Within optB86b-vdW on r2SCAN geometries, Au on Ta's site in TaSi2 (space group P6222) (remark: not checked against measurements) is found to have a solution energy of Au relative to bulk Au and bulk Ta of 3.59 eV. Within r2SCAN+rVV10, one CO molecule in amorphous SiCN:H with a hydrogen content of 21 at.% (simulation cell Si46N32C26H28) (lowest-energy solute site in one amorphous cell, centred 2.16 Å from the nearest atom of the solute-free host, minimum solute–host separation r(O–H) = 2.48 Å) (remark: not checked against measurements; the glass is a bond-switching model; bonds of the glass change; for the intact gas, which may also react with the glass; counted from a lower form of the glass) is found to have a gas insertion energy E_ins (w.r.t. the free gas, negative for binding) of -0.37 eV and a solution-energy zero-point correction ΔE_ZPE of 0.03 eV.